lutetium aluminum boride LuAlB4 in No. 55 / r2SCAN / plasma frequency ωp 4.09 eV / √⟨v_F²⟩ 7.32 ×10⁵ m/s / figure of merit ρ0λ 23.2 ×10⁻¹⁶ Ω m² / smallest principal plasma frequency 3.12 eV / maximum plasma frequency 5.44 eV / resistivity scaling figure of merit ρλ for the best axis 14.3 ×10⁻¹⁶ Ω m²
yttrium rhodium silicide YRhSi in No. 14 / r2SCAN / plasma frequency ωp 2.19 eV / √⟨v_F²⟩ 2.97 ×10⁵ m/s / figure of merit ρ0λ 32.9 ×10⁻¹⁶ Ω m² / smallest principal plasma frequency 1.96 eV / maximum plasma frequency 2.45 eV / resistivity scaling figure of merit ρλ for the best axis 26.1 ×10⁻¹⁶ Ω m²
TiAgZn4 in P4/mmm / r2SCAN / plasma frequency ωp 4.92 eV / √⟨v_F²⟩ 7.20 ×10⁵ m/s / figure of merit ρ0λ 15.2 ×10⁻¹⁶ Ω m² / smallest principal plasma frequency 3.70 eV / maximum plasma frequency 5.43 eV / resistivity scaling figure of merit ρλ for the best axis 12.7 ×10⁻¹⁶ Ω m²
MnPd6Cu2 intermetallic in No. 12 / r2SCAN / plasma frequency ωp 4.15 eV / √⟨v_F²⟩ 3.90 ×10⁵ m/s / figure of merit ρ0λ 14.1 ×10⁻¹⁶ Ω m² / smallest principal plasma frequency 3.69 eV / maximum plasma frequency 4.46 eV / resistivity scaling figure of merit ρλ for the best axis 12.1 ×10⁻¹⁶ Ω m²
SrMg3In4 intermetallic in No. 123 / r2SCAN / plasma frequency ωp 6.48 eV / √⟨v_F²⟩ 10.7 ×10⁵ m/s / figure of merit ρ0λ 13.2 ×10⁻¹⁶ Ω m² / smallest principal plasma frequency 6.05 eV / maximum plasma frequency 6.69 eV / resistivity scaling figure of merit ρλ for the best axis 12.8 ×10⁻¹⁶ Ω m²
Sc4CoPt2 in R-3m / r2SCAN / plasma frequency ωp 3.61 eV / √⟨v_F²⟩ 4.75 ×10⁵ m/s / figure of merit ρ0λ 18.5 ×10⁻¹⁶ Ω m² / smallest principal plasma frequency 3.51 eV / maximum plasma frequency 3.66 eV / resistivity scaling figure of merit ρλ for the best axis 17.8 ×10⁻¹⁶ Ω m²
copper tin telluride Cu5Sn2Te7 in No. 5 / r2SCAN+rVV10 / plasma frequency ωp 2.34 eV / √⟨v_F²⟩ 4.60 ×10⁵ m/s / figure of merit ρ0λ 43.9 ×10⁻¹⁶ Ω m² / smallest principal plasma frequency 2.08 eV / maximum plasma frequency 2.47 eV / resistivity scaling figure of merit ρλ for the best axis 39.4 ×10⁻¹⁶ Ω m²
V2CrPt9 intermetallic in No. 123 / r2SCAN / plasma frequency ωp 4.04 eV / √⟨v_F²⟩ 3.24 ×10⁵ m/s / figure of merit ρ0λ 11.2 ×10⁻¹⁶ Ω m² / smallest principal plasma frequency 3.35 eV / maximum plasma frequency 4.34 eV / resistivity scaling figure of merit ρλ for the best axis 9.58 ×10⁻¹⁶ Ω m²